Q: What does r²SCAN+rVV10 give for the reaction Zr(NMe2)3* + F* → ZrF(NMe2)3(g) at the added Zr atom (originally bonded to 6 F) on β-ZrF4(100) bearing one additional ZrF4 unit (surface unit cell of 1.54 nm²) (remark: not checked against measurements)?
A: The desorption energy of the etch product is 3.34 eV.

Q: What does HSE06 give for interstitial oxygen adjacent to a tin substitutional on hafnium in monoclinic hafnium(IV) oxide (charge +1, spin 1/2, about C1 symmetry, nucleus: Sn with 7 O at 2.03 to 2.40 Å, part of the defect, 2.84 Å from the atom with the most spin) (remark: the isotropic part lacks core polarization)?
A: The principal ¹¹⁹Sn hyperfine value (smallest in size) is 0.88 MHz, the principal ¹¹⁹Sn hyperfine value (middle in size) is -2.09 MHz and the principal ¹¹⁹Sn hyperfine value (largest in size) is -18.4 MHz.

Task: estimate the optB88-vdW on rev-vdW-DF2 geometries result for an ordered monolayer of the thiol C2H6S (R-SH → RS* + ½ H2, R = ethyl) on bare Rh(111) surface (grafting density 5.36 molecules/nm², 1 per simulation cell) (remark: not checked against measurements; noisy by about 0.05 eV).
Answer: work function of the uncoated surface 5.46 eV

Q: What does harmonic transition-state theory on RPBE//rev-vdW-DF2 give for the reaction MoH2(EtCp)2* → MoH(EtCp)2* + H* on Mo(110) precovered with 1.7 (EtCp) per nm² (1.75 nm² surface supercell) (remark: an adsorbate's ring lies on the surface, and has nearly left its metal; may be too fast, as any rise to the separated fragments isn't counted)?
A: The log10 of the forward rate constant in s⁻¹ (200 °C) is 12.0, the log10 of the forward rate constant in s⁻¹ (300 °C) is 12.2 and the log10 of the forward rate constant in s⁻¹ (400 °C) is 12.3.